DFT results

[r²SCAN] CuRhNi2Al2 (Amm2, orthorhombic): D(E) averaged from about 0.2 eV below to about 0.2 eV above E_F = 0.459 states/eV per atom
[DFT-LDA] ordered ZnGa0.5Al0.5 (C2/m, monoclinic), (001) in-plane biaxial strain of +2.4%, no out-of-plane cell relaxation (remark: doubtful: the k-mesh, or the interpolation on it, may be too coarse): D(E) averaged from about 0.2 eV below to about 0.2 eV above E_F = 0.311 states/eV per atom, Fermi-surface average of v_F = 13.41 10⁵ m/s
[PBEsol+DMFT] TiMoSe4 (Cmm2, orthorhombic), fixed WMoSe4 cell: maximum long-time d-shell magnetic moment in the paramagnetic phase = 0.237 μ_B, maximum short-time (τ = 0) d-shell moment = 1.780 μ_B, quasiparticle mass enhancement = 1.143
[HSE] CaLaZn (I4mm) (remark: doubtful: it includes the strain energy of another functional's geometry): formation energy = -0.16 eV per atom
[GGA-PBEsol] AgInGa5 (P4/mmm, tetragonal), (110) in-plane biaxial strain of +2.4%, no out-of-plane cell relaxation: calculated bandgap energy = 0.00 eV
[r2SCAN+SOC] Nb5WCo4 (P4/mmm, tetragonal), -0.75% axial strain in the [001] direction: D(E) averaged from about 0.2 eV below to about 0.2 eV above E_F = 1.020 states/eV per atom
[PET-MAD-S 1.6 (machine-learned potential)] Y8C2BiPb3 (Amm2, orthorhombic), +0.8% equibiaxial strain in (001): atomic volume = 26.9 Å^3/atom
[r²SCAN] Pt7Ni (Fm-3m) (remark: doubtful): atomic volume = 14.9 Å^3/atom